r2SCAN+rVV10 gives GdRhTe [F-43m] a formation energy of -1.21 eV/atom.
r2SCAN+rVV10 gives Sc2RhGa [P4/mmm] a shear modulus of 45 GPa and a Young's modulus of 120 GPa.
r2SCAN predicts that Ga8CrTa7F48 [P1] (remark: the magnetic order is undecided) has a magnetic moment of 0.08 μB/atom.
r2SCAN predicts that the (112) facet of La2Pd3Al2 [Cmcm] has a surface energy of 1.04 J/m2.
r2SCAN predicts that the (100) facet of Sc16MnAl47 [I4/mmm] has a surface energy of 1.56 J/m2.
r2SCAN, against HSE06's band edges gives S_i in SrCaZn2As3 [C2/m] a defect's acceptor level, above the valence-band top of 0.73 eV and a defect's deepest level, from the nearer band edge of 0.11 eV.
the study of a defect in HSE06 (with r2SCAN's lattice and size correction) predicts that Mn_In in InAl2N3 [Cmc21] has a defect's donor level by HSE06, below the conduction-band bottom of 2.70 eV, a defect's acceptor level by HSE06, above the valence-band top of 1.71 eV and a defect's deepest level by HSE06, from the nearer band edge of 1.71 eV.
r2SCAN predicts that the (310) facet of Mn3Pt7 [C2/m] has a surface energy of 1.85 J/m2.